Relaxed structures from a DFT study of the reaction N-Zr(NEtMe)3* + NH3 + NH3 → N-Zr(NH2)(NEtMe)2* + HNEtMe + NH3 (co-reactant's ligand exchange; following N-H* + Zr(NEtMe)4 → N-Zr(NEtMe)3* + HNEtMe; the grafted Zr is bonded to one NH and one NH2 of the surface) on β-Si3N4(0001) with 6.0 NH2 and 6.0 NH per nm²

They can include metastable forms, forms that only their symmetry keeps from distorting, and reference structures, such as a clean host or a free molecule. Many lattices were held, and may come from another functional. Learned potentials proposed many of the starting structures, and made any amorphous part.

A slab (9 C, 74 H, 74 N, 45 Si and 1 Zr atoms), relaxed in r2SCAN+rVV10 with the first 60 atoms held:
203
Lattice="13.1581 0 0 -6.5791 11.3953 0 0 0 27.5" pbc="T T F"
H 10.907 0.976 6
H 6.859 1.361 6
H 1.971 1.461 6
H 4.328 4.775 6
H 0.28 5.159 6
H 8.55 5.26 6
H -2.251 8.573 6
H 6.859 8.958 6
H 1.971 9.058 6
H 4.546 1.866 6.36
H -0.657 2.727 6.36
H 9.268 3.005 6.359
H -2.033 5.664 6.36
H 5.922 6.525 6.36
H 2.69 6.803 6.359
H 4.546 9.463 6.36
H -0.657 10.323 6.36
H -3.89 10.602 6.359
N 8.772 0 7.197
Si 10.487 0.212 7.197
Si 7.731 1.378 7.197
Si 1.52 2.207 7.197
N -0.203 2.392 7.197
N 4.609 2.426 7.197
N 8.752 2.779 7.197
N 2.193 3.798 7.197
Si 3.908 4.011 7.197
Si 1.152 5.177 7.197
Si 8.099 6.006 7.197
N -1.97 6.225 7.197
N 6.376 6.19 7.197
N 2.173 6.577 7.197
N -4.386 7.597 7.197
Si -2.672 7.809 7.197
Si 7.731 8.975 7.197
Si 1.52 9.804 7.197
N -0.203 9.989 7.197
N 4.609 10.023 7.197
N -4.406 10.375 7.197
N 4.386 0 8.649
N 10.985 1.02 8.649
N 1.97 1.372 8.649
N 6.782 1.406 8.649
Si 5.059 1.591 8.649
Si -1.152 2.42 8.649
Si 9.251 3.586 8.649
N -2.193 3.798 8.649
N 4.406 4.818 8.649
N 0.203 5.205 8.649
N 8.549 5.171 8.649
Si -1.52 5.39 8.649
Si 5.427 6.218 8.649
Si 2.672 7.384 8.649
N 4.386 7.597 8.649
N -2.173 8.617 8.649
N 1.97 8.969 8.649
N 6.782 9.003 8.649
Si 5.059 9.188 8.649
Si -1.152 10.017 8.649
Si -3.908 11.183 8.649
N 8.773 0.001 10.131
Si 10.493 0.2 10.097
Si 7.738 1.391 10.101
Si 1.507 2.211 10.098
N -0.22 2.394 10.095
N 4.615 2.414 10.093
N 8.762 2.794 10.097
N 2.191 3.8 10.124
Si 3.911 4 10.102
Si 1.156 5.19 10.112
Si 8.084 6.008 10.1
N -1.96 6.21 10.099
N 6.361 6.192 10.095
N 2.179 6.592 10.094
N -4.386 7.597 10.132
Si -2.665 7.795 10.1
Si 7.737 8.987 10.102
Si 1.504 9.804 10.099
N -0.22 9.992 10.093
N 4.617 10.011 10.093
N -4.4 10.387 10.093
N 1.952 1.375 11.546
N -2.171 8.603 11.55
Si -1.171 10.012 11.549
N 4.381 0.005 11.644
N 10.99 1.007 11.55
N 6.794 1.423 11.554
Si 5.073 1.593 11.555
Si -1.156 2.411 11.558
Si 9.25 3.604 11.557
N 4.417 4.799 11.551
N 0.223 5.222 11.576
N 8.535 5.178 11.558
Si -1.491 5.391 11.563
Si 5.412 6.204 11.555
Si 2.661 7.397 11.559
N 4.383 7.595 11.644
N 1.946 8.973 11.553
N 6.789 9.018 11.555
Si 5.069 9.179 11.553
Si -3.916 11.2 11.553
N -2.189 3.802 11.666
N -0.145 2.416 12.943
N 4.59 2.461 12.943
N 8.75 2.731 12.943
N 6.416 6.21 12.94
N -2.026 6.258 12.947
N 2.177 6.527 12.943
N -0.171 10.023 12.93
N 4.545 10.043 12.934
N -4.417 10.328 12.936
Si 10.454 0.218 12.992
Si 7.713 1.37 13.019
Si 1.56 2.213 13.009
Si 3.912 4.03 13.025
Si 8.107 6.018 13.01
Si -2.688 7.84 13.014
Si 7.715 8.965 13.018
Si 1.519 9.81 13.007
N 2.212 3.793 13.145
Si 1.157 5.157 13.066
N 8.757 0.004 13.169
N 8.767 7.603 13.18
H 4.163 1.83 13.624
H 9.507 2.668 13.623
H -0.443 3.151 13.59
H -2.518 5.629 13.582
H 2.941 6.489 13.62
H 6.064 6.872 13.633
H 4.105 9.408 13.603
H -3.659 10.286 13.621
H -0.515 10.696 13.616
N 10.94 1.119 14.395
N 6.73 1.298 14.437
H 11.943 1.282 14.376
N 2.139 1.394 14.411
N 4.298 4.922 14.44
N 8.67 5.186 14.436
H -0.59 5.685 14.377
N -2.262 8.765 14.408
N 6.712 8.884 14.424
N 2.066 8.979 14.411
H 8.332 4.234 14.53
N 0.234 5.091 14.504
H 1.738 8.029 14.527
H 1.824 0.453 14.6
H 6.045 2.023 14.598
H -1.278 8.942 14.563
H 6.028 9.619 14.55
H 5.255 5.122 14.684
H 3.693 4.757 15.243
H 10.683 0.65 15.258
H 7.206 1.015 15.283
H 2.198 1.953 15.254
H 8.487 5.716 15.282
H -2.715 8.459 15.259
H 7.211 8.689 15.282
H 1.997 9.496 15.277
H 11.167 3.033 15.464
H -2.531 4.547 15.473
H 2.999 7.078 15.831
H -0.139 1.369 15.887
N -1.964 3.894 16.021
H -1.44 6.671 16.074
Zr 0.374 4.511 16.546
H 10.617 3.684 16.84
C 2.745 7.106 16.891
H 6.992 10.641 16.905
C -0.138 1.335 16.979
H 1.666 7.262 16.992
H 1.791 0.336 17.134
H 7.889 3.295 17.125
H 4.219 3.451 17.066
N 2.453 4.636 17.13
C -1.353 6.906 17.143
H -3.445 7.5 17.233
H -0.986 7.95 17.183
H 11.978 1.113 17.295
H 2.707 2.552 17.34
H 4.265 5.685 17.341
H 3.26 7.966 17.331
C 0.745 0.161 17.406
N 0.273 2.631 17.46
C 3.229 3.483 17.56
C 3.188 5.822 17.558
H -3.139 5.822 17.732
N -0.377 6.016 17.746
N 8.631 3.183 17.81
C -2.748 6.843 17.768
H 8.66 2.193 18.037
H -5.879 11.38 18.483
H 3.427 3.505 18.648
H 8.318 3.657 18.651
H 3.133 5.922 18.66
H -2.736 7.166 18.812
C 0.381 2.687 18.904
C 0.005 6.415 19.081
H 0.284 7.483 19.113
H 0.602 3.709 19.23
H 1.185 2.051 19.304
H -0.559 2.382 19.398
H 0.877 5.845 19.413
H -0.793 6.265 19.824

A slab (9 C, 74 H, 74 N, 45 Si and 1 Zr atoms), relaxed in r2SCAN+rVV10 with the first 60 atoms held:
203
Lattice="13.1581 0 0 -6.5791 11.3953 0 0 0 27.5" pbc="T T F"
H 10.907 0.976 6
H 6.859 1.361 6
H 1.971 1.461 6
H 4.328 4.775 6
H 0.28 5.159 6
H 8.55 5.26 6
H -2.251 8.573 6
H 6.859 8.958 6
H 1.971 9.058 6
H 4.546 1.866 6.36
H -0.657 2.727 6.36
H 9.268 3.005 6.359
H -2.033 5.664 6.36
H 5.922 6.525 6.36
H 2.69 6.803 6.359
H 4.546 9.463 6.36
H -0.657 10.323 6.36
H -3.89 10.602 6.359
N 8.772 0 7.197
Si 10.487 0.212 7.197
Si 7.731 1.378 7.197
Si 1.52 2.207 7.197
N -0.203 2.392 7.197
N 4.609 2.426 7.197
N 8.752 2.779 7.197
N 2.193 3.798 7.197
Si 3.908 4.011 7.197
Si 1.152 5.177 7.197
Si 8.099 6.006 7.197
N -1.97 6.225 7.197
N 6.376 6.19 7.197
N 2.173 6.577 7.197
N -4.386 7.597 7.197
Si -2.672 7.809 7.197
Si 7.731 8.975 7.197
Si 1.52 9.804 7.197
N -0.203 9.989 7.197
N 4.609 10.023 7.197
N -4.406 10.375 7.197
N 4.386 0 8.649
N 10.985 1.02 8.649
N 1.97 1.372 8.649
N 6.782 1.406 8.649
Si 5.059 1.591 8.649
Si -1.152 2.42 8.649
Si 9.251 3.586 8.649
N -2.193 3.798 8.649
N 4.406 4.818 8.649
N 0.203 5.205 8.649
N 8.549 5.171 8.649
Si -1.52 5.39 8.649
Si 5.427 6.218 8.649
Si 2.672 7.384 8.649
N 4.386 7.597 8.649
N -2.173 8.617 8.649
N 1.97 8.969 8.649
N 6.782 9.003 8.649
Si 5.059 9.188 8.649
Si -1.152 10.017 8.649
Si -3.908 11.183 8.649
N 8.773 0 10.13
Si 10.492 0.2 10.096
Si 7.739 1.39 10.1
Si 1.507 2.211 10.098
N -0.219 2.393 10.094
N 4.615 2.414 10.092
N 8.763 2.792 10.096
N 2.191 3.8 10.126
Si 3.911 4 10.102
Si 1.155 5.19 10.114
Si 8.085 6.007 10.102
N -1.959 6.209 10.099
N 6.361 6.193 10.095
N 2.179 6.591 10.095
N -4.386 7.597 10.131
Si -2.664 7.795 10.1
Si 7.737 8.986 10.1
Si 1.504 9.803 10.1
N -0.22 9.991 10.093
N 4.615 10.01 10.094
N -4.4 10.387 10.093
N 10.992 1.006 11.55
N 1.952 1.375 11.547
N 4.382 0.004 11.643
N 6.793 1.42 11.551
Si 5.074 1.591 11.553
Si -1.156 2.41 11.557
Si 9.249 3.603 11.556
N 4.416 4.801 11.55
N 0.222 5.221 11.579
N 8.536 5.176 11.558
Si -1.493 5.39 11.566
Si 5.414 6.206 11.556
Si 2.661 7.396 11.56
N 4.382 7.596 11.648
N -2.169 8.601 11.552
N 1.946 8.971 11.554
N 6.787 9.018 11.553
Si 5.068 9.181 11.554
Si -1.17 10.01 11.551
Si -3.914 11.2 11.552
N -2.189 3.8 11.664
N -0.145 2.416 12.944
N 4.587 2.459 12.938
N 8.752 2.722 12.936
N 6.421 6.215 12.938
N 2.177 6.526 12.946
N -0.173 10.019 12.934
N 4.548 10.046 12.938
N -4.411 10.327 12.935
Si 10.451 0.22 12.992
Si 7.712 1.365 13.016
Si 1.561 2.214 13.008
Si 3.912 4.029 13.02
Si 8.115 6.012 13.019
N -2.027 6.253 12.95
Si -2.688 7.835 13.015
Si 7.72 8.963 13.009
Si 1.518 9.807 13.01
N 2.212 3.794 13.15
Si 1.154 5.157 13.07
N 8.756 0 13.167
N -4.391 7.603 13.169
H 4.165 1.829 13.621
H 9.509 2.66 13.617
H -0.445 3.15 13.589
H -2.517 5.629 13.593
H 2.942 6.489 13.621
H 6.061 6.862 13.637
H 4.104 9.411 13.606
H -3.649 10.276 13.613
H -0.512 10.696 13.619
N 10.926 1.133 14.394
N 6.723 1.294 14.43
H 11.927 1.31 14.375
N 2.14 1.393 14.41
N 4.316 4.918 14.437
N 8.66 5.183 14.448
H -0.596 5.676 14.391
N -2.269 8.756 14.416
N 6.729 8.916 14.437
N 2.07 8.979 14.414
H 8.334 4.22 14.477
N 0.232 5.087 14.512
H 1.74 8.03 14.535
H 6.063 9.677 14.513
H 1.839 0.447 14.593
H 6.053 2.037 14.576
H -1.287 8.94 14.577
H 5.288 5.054 14.675
H 3.726 4.714 15.242
H 10.675 0.656 15.255
H 7.223 1.068 15.281
H 2.211 1.948 15.254
H 8.316 5.675 15.278
H -2.723 8.432 15.26
H 7.31 8.868 15.268
H 1.996 9.502 15.277
H 11.075 3.078 15.545
H 10.498 4.588 15.604
H 3.005 6.995 15.79
H -0.137 1.372 15.866
N -2.018 3.948 16.083
H 6.349 7.073 16.087
H -1.397 6.733 16.153
Zr 0.38 4.501 16.55
N 6.969 6.589 16.736
C 2.799 7.049 16.859
H 6.959 10.635 16.884
C -0.167 1.327 16.958
H 4.18 3.349 17.039
H 10.723 3.743 16.988
H 1.732 7.251 17.001
H 1.761 0.321 17.139
N 2.452 4.586 17.128
H 11.944 1.09 17.245
H 6.411 5.868 17.184
C -1.236 6.973 17.212
H -0.778 7.982 17.219
H 4.285 5.591 17.291
H 3.367 7.895 17.262
C 0.71 0.151 17.394
H 2.651 2.5 17.372
H -3.242 7.778 17.424
N 0.22 2.621 17.465
C 3.218 5.759 17.529
H 7.202 7.257 17.464
C 3.207 3.42 17.559
N -0.31 6.008 17.779
H -3.101 6.074 17.871
C -2.593 7.042 17.91
H -5.932 11.365 18.47
H 3.436 3.456 18.64
H 3.192 5.871 18.631
C 0.303 2.652 18.913
H -2.49 7.335 18.958
C 0.145 6.371 19.103
H 0.49 7.419 19.132
H 1.123 2.036 19.312
H 0.476 3.673 19.267
H -0.631 2.299 19.384
H 0.991 5.745 19.399
H -0.633 6.263 19.873

A slab (9 C, 68 H, 72 N, 45 Si and 1 Zr atoms), relaxed in r2SCAN+rVV10 with the first 60 atoms held:
195
Lattice="13.1581 0 0 -6.5791 11.3953 0 0 0 27.5" pbc="T T F"
H 10.907 0.976 6
H 6.859 1.361 6
H 1.971 1.461 6
H 4.328 4.775 6
H 0.28 5.159 6
H 8.55 5.26 6
H -2.251 8.573 6
H 6.859 8.958 6
H 1.971 9.058 6
H 4.546 1.866 6.36
H -0.657 2.727 6.36
H 9.268 3.005 6.359
H -2.033 5.664 6.36
H 5.922 6.525 6.36
H 2.69 6.803 6.359
H 4.546 9.463 6.36
H -0.657 10.323 6.36
H -3.89 10.602 6.359
N 8.772 0 7.197
Si 10.487 0.212 7.197
Si 7.731 1.378 7.197
Si 1.52 2.207 7.197
N -0.203 2.392 7.197
N 4.609 2.426 7.197
N 8.752 2.779 7.197
N 2.193 3.798 7.197
Si 3.908 4.011 7.197
Si 1.152 5.177 7.197
Si 8.099 6.006 7.197
N -1.97 6.225 7.197
N 6.376 6.19 7.197
N 2.173 6.577 7.197
N -4.386 7.597 7.197
Si -2.672 7.809 7.197
Si 7.731 8.975 7.197
Si 1.52 9.804 7.197
N -0.203 9.989 7.197
N 4.609 10.023 7.197
N -4.406 10.375 7.197
N 4.386 0 8.649
N 10.985 1.02 8.649
N 1.97 1.372 8.649
N 6.782 1.406 8.649
Si 5.059 1.591 8.649
Si -1.152 2.42 8.649
Si 9.251 3.586 8.649
N -2.193 3.798 8.649
N 4.406 4.818 8.649
N 0.203 5.205 8.649
N 8.549 5.171 8.649
Si -1.52 5.39 8.649
Si 5.427 6.218 8.649
Si 2.672 7.384 8.649
N 4.386 7.597 8.649
N -2.173 8.617 8.649
N 1.97 8.969 8.649
N 6.782 9.003 8.649
Si 5.059 9.188 8.649
Si -1.152 10.017 8.649
Si -3.908 11.183 8.649
Si 10.493 0.198 10.1
Si 7.741 1.386 10.098
Si 1.506 2.209 10.104
N -0.22 2.391 10.095
N 4.614 2.413 10.094
N 8.758 2.792 10.094
N 2.19 3.8 10.127
Si 3.909 4.001 10.099
Si 1.156 5.191 10.107
Si 8.085 6.009 10.1
N -1.963 6.21 10.096
N 6.361 6.191 10.094
N 2.181 6.591 10.094
N -4.386 7.599 10.131
Si -2.665 7.796 10.1
Si 7.738 8.99 10.103
Si 1.506 9.803 10.102
N -0.22 9.989 10.095
N 4.619 10.01 10.094
N -4.401 10.394 10.099
N 2.194 11.393 10.127
Si 5.079 1.581 11.544
N 4.41 4.801 11.547
N 10.984 1.003 11.553
N 1.952 1.386 11.564
N 6.798 1.406 11.551
Si -1.168 2.408 11.552
Si 9.244 3.604 11.554
N 10.962 3.8 11.649
N 0.217 5.226 11.565
N 8.53 5.177 11.555
Si -1.501 5.387 11.56
Si 5.415 6.204 11.554
Si 2.67 7.399 11.555
N 4.388 7.597 11.644
N -2.167 8.598 11.553
N 1.951 8.972 11.556
N 6.795 9.019 11.557
Si 5.076 9.183 11.555
Si -1.165 10.004 11.554
Si -3.92 11.206 11.564
N -2.196 11.394 11.652
N -0.166 2.411 12.932
N 4.589 2.465 12.918
N 8.748 2.729 12.937
N -2.031 6.246 12.947
N 6.417 6.21 12.938
N 2.185 6.527 12.936
N -0.158 10.019 12.936
N 4.562 10.047 12.936
N -4.414 10.332 12.949
Si 10.477 0.224 13.016
Si 7.727 1.361 13.011
Si 1.526 2.23 13.028
Si 3.908 4.03 13.016
Si 1.148 5.171 13.042
Si 8.11 6.011 13.015
Si -2.689 7.828 13.014
Si 7.717 8.964 13.023
Si 1.536 9.801 13.02
N 2.207 3.805 13.161
N 8.766 7.6 13.177
N 2.19 11.392 13.181
H 9.511 2.67 13.614
H -2.516 5.617 13.592
H 2.943 6.487 13.618
H 6.07 6.878 13.628
H 4.146 9.414 13.621
H -3.655 10.27 13.63
H -0.51 10.683 13.625
H 4.458 1.846 13.708
H -0.536 3.027 13.654
N 10.898 1.124 14.426
N 6.735 1.323 14.441
N 4.341 4.884 14.433
N 8.689 5.183 14.422
H -0.632 5.698 14.383
N -2.257 8.751 14.41
N 6.715 8.88 14.428
N 2.088 8.966 14.427
N 0.222 5.143 14.484
H -1.271 8.942 14.538
H 1.6 0.483 14.579
H 11.865 1.344 14.623
N 1.843 1.469 14.551
H 8.393 4.225 14.553
H 5.309 5.098 14.624
H 1.77 8.014 14.56
H 6.049 9.627 14.576
H 6.236 2.178 14.654
H 2.772 1.579 14.936
H 10.421 0.811 15.261
H 7.25 1.015 15.257
H 3.796 4.645 15.259
H 8.613 5.717 15.278
H -2.671 8.402 15.265
H 7.21 8.65 15.28
H 2.036 9.494 15.289
H 3.396 6.78 16.055
H -0.403 7.46 16.113
Zr 0.673 4.413 16.375
H 10.418 2.679 16.541
H -2.18 4.344 16.467
H 4.076 2.677 16.862
H 2.389 2.172 17.046
N -0.678 2.95 16.952
C 11.1 3.403 17.016
N 2.666 4.265 17.019
H 11.896 0.943 17.11
H 0.468 1.222 17.115
C 3.287 6.683 17.139
H -2.598 6.863 17.147
C -0.477 7.314 17.197
H 4.607 4.998 17.317
C 3.119 2.929 17.357
H 2.276 6.991 17.414
H -2.225 8.586 17.41
C -0.48 1.622 17.495
N 0.02 5.992 17.508
C 3.566 5.259 17.589
H 3.998 7.37 17.607
C -1.917 7.562 17.645
H 0.174 8.078 17.665
H 10.747 3.582 18.044
H 3.277 2.808 18.442
H 3.533 5.205 18.692
H -2.031 7.43 18.724
C 0.193 5.755 18.93
C -0.482 1.558 19.022
H 0.7 4.796 19.102
H 12.795 0.527 19.37
H 11.742 1.945 19.436
H 0.34 2.154 19.431
H 0.82 6.536 19.394
H -0.756 5.713 19.485

A slab (6 C, 62 H, 72 N, 45 Si and 1 Zr atoms), relaxed in r2SCAN+rVV10 with the first 60 atoms held:
186
Lattice="13.1581 0 0 -6.5791 11.3953 0 0 0 27.5" pbc="T T F"
H 10.907 0.976 6
H 6.859 1.361 6
H 1.971 1.461 6
H 4.328 4.775 6
H 0.28 5.159 6
H 8.55 5.26 6
H -2.251 8.573 6
H 6.859 8.958 6
H 1.971 9.058 6
H 4.546 1.866 6.36
H -0.657 2.727 6.36
H 9.268 3.005 6.359
H -2.033 5.664 6.36
H 5.922 6.525 6.36
H 2.69 6.803 6.359
H 4.546 9.463 6.36
H -0.657 10.323 6.36
H -3.89 10.602 6.359
N 8.772 0 7.197
Si 10.487 0.212 7.197
Si 7.731 1.378 7.197
Si 1.52 2.207 7.197
N -0.203 2.392 7.197
N 4.609 2.426 7.197
N 8.752 2.779 7.197
N 2.193 3.798 7.197
Si 3.908 4.011 7.197
Si 1.152 5.177 7.197
Si 8.099 6.006 7.197
N -1.97 6.225 7.197
N 6.376 6.19 7.197
N 2.173 6.577 7.197
N -4.386 7.597 7.197
Si -2.672 7.809 7.197
Si 7.731 8.975 7.197
Si 1.52 9.804 7.197
N -0.203 9.989 7.197
N 4.609 10.023 7.197
N -4.406 10.375 7.197
N 4.386 0 8.649
N 10.985 1.02 8.649
N 1.97 1.372 8.649
N 6.782 1.406 8.649
Si 5.059 1.591 8.649
Si -1.152 2.42 8.649
Si 9.251 3.586 8.649
N -2.193 3.798 8.649
N 4.406 4.818 8.649
N 0.203 5.205 8.649
N 8.549 5.171 8.649
Si -1.52 5.39 8.649
Si 5.427 6.218 8.649
Si 2.672 7.384 8.649
N 4.386 7.597 8.649
N -2.173 8.617 8.649
N 1.97 8.969 8.649
N 6.782 9.003 8.649
Si 5.059 9.188 8.649
Si -1.152 10.017 8.649
Si -3.908 11.183 8.649
Si 10.492 0.197 10.099
Si 7.741 1.388 10.1
Si 1.507 2.213 10.091
N -0.218 2.388 10.09
N 4.614 2.414 10.098
N 8.757 2.795 10.096
N 2.192 3.8 10.131
Si 3.912 4.003 10.102
Si 1.157 5.192 10.108
Si 8.085 6.01 10.1
N -1.958 6.211 10.099
N 6.36 6.193 10.092
N 2.18 6.593 10.097
N -4.386 7.599 10.13
Si -2.664 7.796 10.103
Si 7.738 8.988 10.103
Si 1.507 9.803 10.101
N -0.217 9.988 10.094
N 4.619 10.01 10.095
N -4.397 10.389 10.096
N 2.193 11.394 10.126
N 10.981 1.005 11.55
N 1.968 1.378 11.539
Si 5.079 1.582 11.55
Si -1.173 2.407 11.541
N 4.403 4.811 11.549
N 6.798 1.406 11.554
Si 9.244 3.611 11.555
N 0.222 5.209 11.563
N 8.535 5.184 11.554
Si -1.494 5.388 11.565
Si 5.415 6.214 11.553
Si 2.662 7.399 11.564
N -2.168 8.6 11.557
N 1.952 8.976 11.556
N 6.798 9.026 11.56
Si 5.076 9.188 11.559
Si -1.159 10 11.554
Si -3.905 11.195 11.556
N -2.188 11.39 11.647
N -2.194 3.801 11.65
N 4.383 7.602 11.651
N -0.161 2.403 12.913
N 4.578 2.464 12.923
N 8.741 2.738 12.938
N 6.431 6.241 12.924
N -1.995 6.257 12.949
N 2.158 6.532 12.949
N -0.154 10.011 12.937
N 4.568 10.059 12.94
Si 10.479 0.234 13.02
Si 7.73 1.366 13.012
Si 1.532 2.228 12.968
Si 3.923 4.042 13.028
Si 8.123 6.024 13.015
Si -2.669 7.825 13.026
Si 7.728 8.974 13.025
Si 1.541 9.805 13.02
N -4.41 10.349 12.952
Si 1.131 5.167 13.056
N 8.77 0.002 13.176
N 2.214 3.795 13.183
N -4.377 7.613 13.179
H 9.504 2.682 13.616
H -0.509 3.084 13.59
H 2.906 6.495 13.644
H 6.089 6.918 13.608
H 4.152 9.426 13.625
H -3.659 10.297 13.641
H -0.536 10.63 13.648
H -2.387 5.629 13.651
H 4.682 1.919 13.769
N 10.877 1.143 14.426
N 4.373 4.929 14.421
N 8.681 5.197 14.42
N -2.232 8.728 14.437
N 6.727 8.898 14.43
N 2.105 8.985 14.428
N 6.743 1.351 14.453
N 1.788 1.509 14.547
N 0.296 4.957 14.521
H 5.345 5.2 14.493
H 1.294 0.625 14.646
H 8.395 4.24 14.567
H 1.781 8.043 14.597
H -1.242 8.859 14.603
H 6.048 9.633 14.571
H 11.822 1.403 14.675
H 6.389 2.255 14.744
H 2.756 1.329 14.793
H -0.435 5.62 14.754
H 7.22 0.919 15.236
H 10.342 0.901 15.248
H 4.027 4.497 15.284
H 8.67 5.73 15.278
H -2.69 8.4 15.279
H 7.207 8.663 15.288
H 2.114 9.534 15.277
H 10.86 3.801 15.61
Zr 1.135 3.59 15.954
H 3.772 2.42 16.336
H 2.029 6.392 16.255
H -0.292 7.228 16.469
N 3.126 3.162 16.582
C -2.205 3.898 16.696
N -0.282 2.326 16.807
H 12.686 0.212 16.89
H -1.581 4.771 16.914
H 1.188 0.834 17.051
H 10.873 1.79 17.117
H 9.956 4.078 17.108
C 1.533 6.349 17.235
H 0.838 8.413 17.152
C 0.143 1.032 17.305
C 11.551 2.643 17.304
C 0.428 7.405 17.275
H 3.497 3.622 17.406
N 1.044 4.998 17.464
H 2.31 6.601 17.979
H -0.111 7.379 18.225
H 0.058 0.972 18.403
H -1.579 2.745 18.406
C 0.807 4.724 18.862
H 0.49 3.687 18.996
H 0.027 5.368 19.299
H 1.719 4.875 19.466

A slab (6 C, 62 H, 72 N, 45 Si and 1 Zr atoms), relaxed in r2SCAN+rVV10 with the first 60 atoms held:
186
Lattice="13.1581 0 0 -6.5791 11.3953 0 0 0 27.5" pbc="T T F"
H 10.907 0.976 6
H 6.859 1.361 6
H 1.971 1.461 6
H 4.328 4.775 6
H 0.28 5.159 6
H 8.55 5.26 6
H -2.251 8.573 6
H 6.859 8.958 6
H 1.971 9.058 6
H 4.546 1.866 6.36
H -0.657 2.727 6.36
H 9.268 3.005 6.359
H -2.033 5.664 6.36
H 5.922 6.525 6.36
H 2.69 6.803 6.359
H 4.546 9.463 6.36
H -0.657 10.323 6.36
H -3.89 10.602 6.359
N 8.772 0 7.197
Si 10.487 0.212 7.197
Si 7.731 1.378 7.197
Si 1.52 2.207 7.197
N -0.203 2.392 7.197
N 4.609 2.426 7.197
N 8.752 2.779 7.197
N 2.193 3.798 7.197
Si 3.908 4.011 7.197
Si 1.152 5.177 7.197
Si 8.099 6.006 7.197
N -1.97 6.225 7.197
N 6.376 6.19 7.197
N 2.173 6.577 7.197
N -4.386 7.597 7.197
Si -2.672 7.809 7.197
Si 7.731 8.975 7.197
Si 1.52 9.804 7.197
N -0.203 9.989 7.197
N 4.609 10.023 7.197
N -4.406 10.375 7.197
N 4.386 0 8.649
N 10.985 1.02 8.649
N 1.97 1.372 8.649
N 6.782 1.406 8.649
Si 5.059 1.591 8.649
Si -1.152 2.42 8.649
Si 9.251 3.586 8.649
N -2.193 3.798 8.649
N 4.406 4.818 8.649
N 0.203 5.205 8.649
N 8.549 5.171 8.649
Si -1.52 5.39 8.649
Si 5.427 6.218 8.649
Si 2.672 7.384 8.649
N 4.386 7.597 8.649
N -2.173 8.617 8.649
N 1.97 8.969 8.649
N 6.782 9.003 8.649
Si 5.059 9.188 8.649
Si -1.152 10.017 8.649
Si -3.908 11.183 8.649
Si 10.491 0.197 10.098
Si 7.74 1.389 10.1
Si 1.508 2.212 10.094
N -0.217 2.388 10.09
N 4.613 2.414 10.098
N 8.757 2.795 10.095
N 2.192 3.8 10.132
Si 3.912 4.004 10.102
Si 1.158 5.192 10.107
Si 8.085 6.01 10.101
N -1.959 6.212 10.098
N 6.36 6.193 10.093
N 2.18 6.592 10.097
N -4.386 7.6 10.129
Si -2.664 7.796 10.103
Si 7.737 8.989 10.104
Si 1.507 9.804 10.101
N -0.218 9.988 10.094
N 4.619 10.01 10.095
N -4.398 10.391 10.097
N 2.193 11.394 10.126
N 10.981 1.006 11.547
N 1.966 1.379 11.546
Si 5.077 1.582 11.55
Si -1.173 2.408 11.541
N 6.796 1.407 11.553
Si 9.245 3.61 11.554
N -2.194 3.801 11.647
N 4.403 4.812 11.55
N 0.221 5.209 11.561
N 8.538 5.184 11.554
Si -1.495 5.388 11.563
Si 5.417 6.213 11.555
Si 2.662 7.398 11.564
N -2.168 8.601 11.556
N 1.952 8.975 11.555
N 6.797 9.027 11.56
Si 5.075 9.189 11.56
Si -1.161 10.001 11.554
Si -3.908 11.196 11.559
N -2.189 11.391 11.648
N 4.384 7.602 11.653
N -0.164 2.404 12.917
N 4.576 2.465 12.922
N 8.741 2.739 12.936
N 6.435 6.238 12.926
N -1.995 6.258 12.946
N 2.156 6.531 12.948
N -0.155 10.011 12.937
N 4.563 10.061 12.941
Si 10.475 0.238 13.015
Si 7.728 1.369 13.011
Si 1.528 2.227 12.979
Si 3.92 4.043 13.028
Si 8.128 6.022 13.016
Si -2.668 7.825 13.025
Si 7.728 8.971 13.025
Si 1.54 9.807 13.017
N -4.413 10.349 12.956
Si 1.126 5.168 13.055
N 8.767 0.003 13.173
N 2.211 3.796 13.189
N -4.375 7.612 13.179
H 9.502 2.682 13.616
H -0.513 3.088 13.591
H 2.906 6.492 13.642
H 6.098 6.921 13.607
H 4.131 9.428 13.617
H -3.661 10.299 13.645
H -0.535 10.633 13.647
H -2.38 5.63 13.651
H 4.664 1.913 13.766
N 10.868 1.16 14.415
N 4.373 4.932 14.419
N 8.691 5.193 14.424
N -2.232 8.731 14.436
N 6.72 8.886 14.422
N 2.111 8.987 14.422
N 6.741 1.354 14.451
N 0.282 4.963 14.516
H 5.344 5.208 14.483
H 6.015 9.601 14.54
H 11.82 1.406 14.65
N 1.784 1.523 14.567
H 8.392 4.237 14.561
H 1.787 8.044 14.591
H -1.243 8.864 14.602
H 1.291 0.64 14.686
H 6.377 2.257 14.732
H 2.751 1.354 14.821
H -0.432 5.643 14.751
H 7.226 0.94 15.239
H 10.367 0.872 15.245
H 4.032 4.506 15.286
H 8.631 5.727 15.282
H -2.69 8.402 15.278
H 7.193 8.679 15.292
H 2.113 9.536 15.272
Zr 1.157 3.63 15.965
H 2.096 6.392 16.218
H 3.797 2.454 16.336
H 5.971 11.121 16.266
H -0.173 7.341 16.48
N 3.141 3.18 16.6
H -1.726 3.909 16.606
H 10.763 2.308 16.898
N -0.263 2.43 16.868
H 1.023 8.472 17.143
C -1.568 2.982 17.168
C 1.624 6.378 17.21
C 12.419 0.001 17.316
C 0.57 7.484 17.271
H 3.522 3.646 17.416
H 11.35 0.151 17.495
H 1.136 1.036 17.511
N 1.079 5.054 17.463
C 0.07 1.252 17.653
H 2.432 6.6 17.931
H 6.161 10.554 17.938
H -1.674 3.217 18.241
H 0.049 7.481 18.232
H -0.058 1.473 18.73
C 0.86 4.81 18.87
H 0.483 3.797 19.025
H 0.133 5.506 19.318
H 1.795 4.91 19.451
